Calculated properties

When Heusler TiRu2Ga (space group Fm-3m) is calculated with HSE, the computed band gap is 0.00 eV.

When Hf3NbGa2N2 (space group P3m1) is calculated with HSE, the volume is 15.1 Å³ per atom.

When ZrAuCuZn (space group F-43m) is calculated with GGA-PBEsol, the lowest optical phonon at the zone centre (negative if imaginary) is 104.4 cm⁻¹.

We ran r2SCAN+D3(BJ) on BePbSb2 (space group I-42d) and found that its density of states within about 0.2 eV of the Fermi level is 0.102 states/eV per atom.

When Sc2NbPt6Ni3 (space group C2/m) is calculated with MS-B86bl, the density of states within about 0.4 eV of the Fermi level is 0.480 states/eV per atom.

We ran optB88-vdW on RbBa2TaO5 (space group Immm) (remark: doubtful) and found that its mean electron effective mass is 1.23 electron masses.

We ran GGA-PBEsol on Nb2Mn (space group I4/mmm) and found that its elastic Debye temperature is 379.0 K.

We ran PET-OMat-S+D3(BJ) (machine-learned potential) on AlGa3Se8 (space group P1) and found that its shear modulus (Hill average) is 13.65 GPa, its Young's modulus (Hill average) is 34.19 GPa, its highest zone-centre vibration of the computed cell is 406.8 cm⁻¹, its energy of mixing from GaSe2 and AlSe2 in the P-1 structure is 0.423 meV/atom and its Poisson's ratio (Hill average) is 0.253.

When Zr3S2Se4 (space group P3m1) is calculated with rVV10, the formation energy is -1.44 eV per atom.

When Ta2ZrWC2 (space group P3m1) (in the unit cell of Ta2NbWC2) is calculated with r²SCAN (remark: doubtful), the resistivity at 300 K is 36.0 μΩ cm.

We ran GFN1-xTB (tight binding) on Cu2HgCl2Br2 (space group C2) and found that its computed band gap is 2.10 eV.

We ran MACE-MPA-0+D3(BJ) (machine-learned potential) on ditin trioxide (Sn2O3) (space group C2/m) ((001)-plane biaxial strain: -2%) and found that its volume is 14.6 Å³ per atom.

When Hf2ZrC (space group C2/m) is calculated with RPA@r2SCAN, the energy of mixing from Zr3C and Hf3C in the Immm structure is 6.652 meV/atom.

When InGaCdO4 (space group R3m) (in the unit cell of InGaZnO4) is calculated with GGA-PBEsol (remark: without LO-TO splitting), the highest zone-center phonon frequency is 709 cm⁻¹.

We ran r2SCAN+D3(BJ) on Hf2Te2Se5S3 (space group P1) and found that its volume is 25.6 Å³ per atom.

When silver monofluoride (AgF) (space group P6_3/mmc) ((0001)-plane biaxial strain: +2.4%, cell clamped out of plane) is calculated with r²SCAN, the computed band gap is 0.28 eV. In the lab, unstrained AgF (Fm-3m) shows a band gap of 2.8 eV.

When ZrTeS4 (space group C2/m) is calculated with HISS+SOC, the computed smallest direct gap is 1.558 eV.

We ran optB88-vdW on barium metaniobate (BaNb2O6) (space group C2/m) ([001] axis strained uniaxially by -0.8%) and found that its energy relative to the unstrained cell is 0.435 meV/atom and its uniaxial stress, positive in tension is -1.111 GPa.

When NaLiBaSnO4 (space group I-4) is calculated with LDA (remark: doubtful: it includes the strain energy of another functional's geometry), the formation energy is -2.28 eV per atom.

When TiTa5C3 (space group R3) is calculated with LDA, the computed band gap is 0.00 eV.

We ran BLYP on CaAgSn (space group C2) and found that its density of states within about 0.4 eV of the Fermi level is 0.335 states/eV per atom.

We ran r²SCAN on RbNaI2O6 (space group Pm) and found that its mean electron effective mass is 0.49 electron masses.

When CsPbInCl6 (space group P312) is calculated with MS1, the formation energy is -1.41 eV per atom.

We ran PET-MAD-S 1.6 (machine-learned potential) on W2MoSi (space group Ama2) and found that its formation energy is -0.14 eV per atom.